DFT results

USe₂O₇ in P1̄ by hybrid DFT (HSE06) => computed energy band gap 4.24 eV